Calculations on In1 Mg3 in I4/mmm with r2SCAN, with faces that a learned potential relaxed and DFT didn't yield an E_f (5 nm NP, from slabs relaxed by MLIP, not DFT) of 0.015 eV/atom.